Simulation summary

Task: estimate the hybrid DFT (HSE06) result for Mg3LuSc2N3O3 (C2/m).
Answer: calculated band-gap energy 1.94 eV

Task: estimate the hybrid DFT (HSE06) result for the (100) surface of La2AgCu (Pmn21) (4.7 Å film).
Answer: calculated band-gap energy 0.00 eV

Task: estimate the HSE12s result for a (110)-oriented surface of intermetallic Ta₄W₃Mo₄ (No. 12) (13.3-Å-thick slab).
Answer: calculated band-gap energy 0.00 eV

Q: What does HSEsol give for a (010) film of GaAl2N3 (about 14 Å thick ({110} on the underlying cubic axes), with Sc for the outermost Al)?
A: The calculated band-gap energy is 3.26 eV.

Task: estimate the r2SCAN-L result for Ir₄Pb₃Ge (iridium lead germanide) (No. 25).
Answer: calculated band-gap energy 0.00 eV

Q: What does DFT (LDA) give for a (0001)-oriented surface of intermetallic Fe₂Al (No. 164) (5.1-Å-thick slab) (remark: doubtful)?
A: The calculated band-gap energy is 0.00 eV.

Task: estimate the hybrid DFT (HSE06) result for the (11-20) surface of LuBiO3 (R3c) (11.8 Å film).
Answer: calculated band-gap energy 3.72 eV

Q: What does DFT-PBEsol give for the (100) surface of V2TaNb2C5 (C2/m) (13.3 Å film)?
A: The calculated band-gap energy is 0.00 eV.